First-principles data

ZrNbMn2 (space group Fm-3m), (110) surface, 4.4 Å film
functional: MS-PBEl
remark: doubtful: it includes the strain energy of another functional's geometry
surface formation energy: 1.9 J/m2

Au2AgZn (space group P4/mmm), (110) surface, 4.2 Å film
functional: DFT-PBEsol
surface formation energy: 1.0 J/m2